Calculated properties

formula  symmetry  theory  cell volume per atom [Å3/atom]
Ba4AgPd2O6Br2  I4/mmm, No. 139  r2SCAN+rVV10  18.7